Simulation summary

PtTe (R$\bar{3}$m, no. 166)
functional: HSE06+D3
Debye characteristic temperature: 205 K

AlSb
functional: PBE0
Debye characteristic temperature: 302 K
experiment: Debye temperature = 292 K (zincblende, 300 K)

hexagonal Si$_2$V
functional: PBE0
Debye characteristic temperature: 850 K
experiment: Debye temperature = 665 K (calorimetric, low-temperature specific heat)

CaF2 (Fm-3m)
functional: r²SCAN0
Debye characteristic temperature: 529 K
experiment: Debye temperature = 474 K (fluorite, calorimetric)